Computed values

With SevenNet-0 (machine-learned potential), we obtain for Cu<sub>2</sub>SiSe<sub>4</sub> [No. 121] a bulk elastic modulus of 36 GPa. Calculations on ScGa<sub>2</sub>YN<sub>4</sub> [No. 25] with DFT-HSE06 yield an atomic volume of 14 Å^3/atom. With r²SCAN+D3(BJ), we obtain for C22H24O4 [P-1] (remark: doubtful) a conduction-band effective mass of 3.38 m_0. With DFT-r2SCAN, we obtain for Ti<sub>2</sub>Cr [No. 139] (+1.5% isotropic strain within the (001) plane) an a of 3.118 Å, a lattice constant c of 9.446 Å, a mass density of 5.343 g/cm^3, an average nearest-neighbour interatomic distance of 2.604 Å, a minimum first-shell distance around Cr of 2.604 Å and a maximum distance from Cr to its first-shell neighbors of 2.604 Å. Calculations on COSe [No. 160] (constrained to the COS lattice) with PBEsol+D3(BJ) (remark: doubtful) yield a conduction-band effective mass of 1.69 m_0. With DFT-r2SCAN, we obtain for Ba<sub>2</sub>ZnAsSb [No. 36] (remark: doubtful: the gap is so narrow that the bands may be inverted) a conduction-band effective mass of 0.57 m_0. Calculations on Zn2SnGeAs4 [Fmm2] with PET-OMat-S (machine-learned potential) yield an energy relative to the I-4 ordering of 1.679 meV/atom. Calculations on C<sub>14</sub>H<sub>18</sub>Br<sub>2</sub>At<sub>2</sub>N<sub>2</sub> [No. 2] (uniaxial ε_[100] = +1.5%, ε<sub>⊥</sub> = 0) with B1WC yield a calculated lowest direct band-gap energy E<sub>dir</sub> of 3.472 eV.